1. Cu3V in I4/mmm, in the VNi3 lattice: PBEsol+SOC N(E) within ~0.2 eV of EF 1.061 states/eV per atom, highest spin moment of any atom 0.860 μ_B, largest absolute orbital contribution to an atom's magnetic moment 0.002 μ_B
2. AlZr2C in R-3m: vdW-DF3-opt1 N(E) within ~0.2 eV of EF 0.358 states/eV per atom, avg. Fermi velocity vF 4.617 10⁵ m/s
3. CdIr5 in P4/mmm: DFT (LDA) N(E) within ~0.2 eV of EF 0.946 states/eV per atom
4. Nb5Au in P4/mmm: DFT-HSE06 N(E) within ~0.2 eV of EF 0.781 states/eV per atom
5. RuZrC in P-62m: DFT-HSE06 N(E) within ~0.2 eV of EF 0.416 states/eV per atom
6. Ag2Hf in P4/nmm, pressurized to 5 GPa: DFT-r2SCAN N(E) within ~0.2 eV of EF 0.332 states/eV per atom
7. PdBaGe3 in I4mm, uniaxially strained by -3% along [110]: HISS N(E) within ~0.2 eV of EF 0.301 states/eV per atom, strain energy Es 7.007 meV/atom, σ (uniaxial, tension positive) -3.348 GPa
8. Ru4Nb3TaLa2 in C222: DFT-r2SCAN N(E) within ~0.2 eV of EF 0.758 states/eV per atom
9. TiLaP2 in R-3m, in the LaScP2 lattice: DFT-PBEsol N(E) within ~0.2 eV of EF 0.648 states/eV per atom, avg. Fermi velocity vF 3.496 10⁵ m/s
10. B1 GaP: r²SCAN+SOC N(E) within ~0.2 eV of EF 0.509 states/eV per atom, avg. Fermi velocity vF 8.105 10⁵ m/s
11. LaPdP in P63/mmc: AM05 N(E) within ~0.2 eV of EF 0.357 states/eV per atom
12. half-Heusler NiVSb, pressurized to 2.5 GPa: DFT-PBEsol N(E) within ~0.2 eV of EF 0.992 states/eV per atom, avg. Fermi velocity vF 1.151 10⁵ m/s, spin polarization near the Fermi level 85.02 %, highest spin moment of any atom 1.716 μ_B
13. CdSn3Se4 in P4/mmm, +4.5% shear strain between [100] and [001]: DFT-r2SCAN N(E) within ~0.2 eV of EF 0.076 states/eV per atom, strain energy Es 2.955 meV/atom, τ 0.800 GPa
14. Ag3CuAl2 in P3m1: LDA (VWN) N(E) within ~0.2 eV of EF 0.282 states/eV per atom
15. ZrHf2C2N in I4mm: EV93 N(E) within ~0.2 eV of EF 0.202 states/eV per atom, Drude ħω_p (rms average over x, y and z) 5.546 eV, Drude ħω_p (ab-plane component) 5.628 eV, free-carrier plasma energy in the c direction 5.379 eV, directionally averaged resistivity–mean free path product 13.68 10⁻¹⁶ Ω m², product of resistivity and electron mean free path in the ab plane 13.30 10⁻¹⁶ Ω m²
16. Sc2AlP in Cmcm: mBEEF N(E) within ~0.2 eV of EF 0.363 states/eV per atom